Na2PbGeSe4 (space group Cm, No. 8) by r²SCAN → lattice parameter along the a axis 7.607 Å, lattice parameter b 10.32 Å, lattice parameter c 6.266 Å, ρ_calc 5.213 g/cm^3, mean nearest-neighbour (NN) spacing 2.594 Å, interaxial angle β in the conventional cell 123.8 degrees